Simulation summary

Task: estimate the DFT-PBEsol result for VNbO4 [#65] ((001) plane strained biaxially by +1%).
Answer: net magnetic moment μ 0.30 μB per atom

Task: estimate the DFT (LDA) result for Pt2ReGa [#225] (using the Pt2MnGa cell parameters).
Answer: net magnetic moment μ 0.00 μB per atom

Task: estimate the DFT-PBEsol result for SrAuMnAs2 [#119].
Answer: net magnetic moment μ 0.80 μB per atom

Q: What does DFT (LDA) give for WCo2Al [Fm-3m] (spins ferromagnetic)?
A: The net magnetic moment μ is 0.35 μB per atom.

Q: What does DFT-PBE give for Cr3MnSi4 [#146] ((0001) plane strained biaxially by -0.8%) (remark: doubtful)?
A: The net magnetic moment μ is 0.31 μB per atom.

When unstrained Co (close-packed cubic, Fm-3m) is measured, the saturation moment per atom is 1.7 μB.
Task: estimate the DFT (LDA) result for fcc cobalt metal (+1% uniaxial strain parallel to [111]).
Answer: net magnetic moment μ 1.49 μB per atom

Experiment gives FeF2 (amorphous) a saturation moment per atom of 1.3 μB (film, approximate; saturated at high field, below 21 K, magnetization).
Task: estimate the r2SCAN+rVV10 result for rutile iron difluoride (strained +3.38% in shear between [110] and [001]).
Answer: net magnetic moment μ 0.00 μB per atom

Task: estimate the WC result for PdPtNi2 [R-3m].
Answer: net magnetic moment μ 0.50 μB per atom